chalcopyrite AgGaSe2 [I-42d], Au substituting for Ga, 1 in 8; r²SCAN; a-axis length 5.965 angstrom; unit-cell edge length c 11.24 angstrom; average bond length at the dopant site (4 nearest neighbors) 2.544 angstrom; relative change in volume per atom 0.509 %
sodium silver fluoride NaAgF6 [R-3, #148], Mg substituting for Na, substituted fraction x = 1/4; LDA; net spin magnetisation per cell 1 μ_B; maximum local spin moment 0.122 μ_B